{"compound": "hexagonal strontium lanthanum palladium phosphide (SrLaPd2P2)", "space_group": "P63/mmc", "method": "r2SCAN", "reflectance at a wavelength of 450 nm [%]": 36, "reflectance at a wavelength of 550 nm [%]": 43, "reflectance at a wavelength of 633 nm [%]": 44, "reflectance at a wavelength of 650 nm [%]": 43}
{"compound": "cubic MgNbRuRh intermetallic", "space_group": "F-43m", "method": "r2SCAN", "reflectance at a wavelength of 450 nm [%]": 59, "reflectance at a wavelength of 550 nm [%]": 54, "reflectance at a wavelength of 633 nm [%]": 51, "reflectance at a wavelength of 650 nm [%]": 52}
{"compound": "Sr2Ir3InSn4", "space_group": "P-4m2", "method": "r2SCAN", "reflectance at a wavelength of 450 nm [%]": 40, "reflectance at a wavelength of 550 nm [%]": 55, "reflectance at a wavelength of 633 nm [%]": 52, "reflectance at a wavelength of 650 nm [%]": 51}
{"compound": "Eu5Bi3", "space_group": "P63/mcm", "method": "r2SCAN+rVV10", "reflectance at a wavelength of 450 nm [%]": 39, "reflectance at a wavelength of 550 nm [%]": 39, "reflectance at a wavelength of 633 nm [%]": 36, "reflectance at a wavelength of 650 nm [%]": 36}
{"compound": "cubic YScRuPd intermetallic", "space_group": "F-43m", "method": "r2SCAN", "reflectance at a wavelength of 450 nm [%]": 42, "reflectance at a wavelength of 550 nm [%]": 44, "reflectance at a wavelength of 633 nm [%]": 59, "reflectance at a wavelength of 650 nm [%]": 61}
{"compound": "orthorhombic Sc3Ru2Cu intermetallic", "space_group": "Cmmm", "method": "r2SCAN", "reflectance at a wavelength of 450 nm [%]": 41, "reflectance at a wavelength of 550 nm [%]": 45, "reflectance at a wavelength of 633 nm [%]": 47, "reflectance at a wavelength of 650 nm [%]": 47}
{"compound": "Ca5RhPd2", "space_group": "Pbam", "method": "r2SCAN", "reflectance at a wavelength of 450 nm [%]": 48, "reflectance at a wavelength of 550 nm [%]": 51, "reflectance at a wavelength of 633 nm [%]": 53, "reflectance at a wavelength of 650 nm [%]": 54}
{"compound": "Ba3Au3P2", "space_group": "Cmcm", "method": "r2SCAN+rVV10", "reflectance at a wavelength of 450 nm [%]": 39, "reflectance at a wavelength of 550 nm [%]": 44, "reflectance at a wavelength of 633 nm [%]": 42, "reflectance at a wavelength of 650 nm [%]": 41}
{"compound": "monoclinic palladium gold germanide (Pd8Au2Ge)", "space_group": "C2/m", "method": "r2SCAN", "reflectance at a wavelength of 450 nm [%]": 56, "reflectance at a wavelength of 550 nm [%]": 62, "reflectance at a wavelength of 633 nm [%]": 65, "reflectance at a wavelength of 650 nm [%]": 66}
{"compound": "LaCuGa6", "space_group": "P4/mmm", "method": "r2SCAN", "reflectance at a wavelength of 450 nm [%]": 60, "reflectance at a wavelength of 550 nm [%]": 59, "reflectance at a wavelength of 633 nm [%]": 57, "reflectance at a wavelength of 650 nm [%]": 58}
{"compound": "tetragonal Pd8Sn intermetallic", "space_group": "I4/mmm", "method": "r2SCAN", "reflectance at a wavelength of 450 nm [%]": 59, "reflectance at a wavelength of 550 nm [%]": 64, "reflectance at a wavelength of 633 nm [%]": 67, "reflectance at a wavelength of 650 nm [%]": 67}
{"compound": "monoclinic tin telluride (SnTe5)", "space_group": "P2/m", "method": "r2SCAN+rVV10", "reflectance at a wavelength of 450 nm [%]": 76, "reflectance at a wavelength of 550 nm [%]": 76, "reflectance at a wavelength of 633 nm [%]": 71, "reflectance at a wavelength of 650 nm [%]": 70}
{"compound": "rhombohedral yttrium hafnium sulfide (YHf4S8)", "space_group": "R-3m", "method": "r2SCAN", "reflectance at a wavelength of 450 nm [%]": 28, "reflectance at a wavelength of 550 nm [%]": 21, "reflectance at a wavelength of 633 nm [%]": 14, "reflectance at a wavelength of 650 nm [%]": 12}
{"compound": "tetragonal YCu2Sb2O4S2", "space_group": "I4/mmm", "method": "r2SCAN+rVV10", "reflectance at a wavelength of 450 nm [%]": 23, "reflectance at a wavelength of 550 nm [%]": 27, "reflectance at a wavelength of 633 nm [%]": 25, "reflectance at a wavelength of 650 nm [%]": 25}
{"compound": "monoclinic NbAg2Au8 intermetallic", "space_group": "C2/m", "method": "r2SCAN", "reflectance at a wavelength of 450 nm [%]": 66, "reflectance at a wavelength of 550 nm [%]": 68, "reflectance at a wavelength of 633 nm [%]": 63, "reflectance at a wavelength of 650 nm [%]": 63}
{"compound": "tetragonal BaCa2LaIr intermetallic", "space_group": "P4/mmm", "method": "r2SCAN", "reflectance at a wavelength of 450 nm [%]": 56, "reflectance at a wavelength of 550 nm [%]": 49, "reflectance at a wavelength of 633 nm [%]": 48, "reflectance at a wavelength of 650 nm [%]": 47}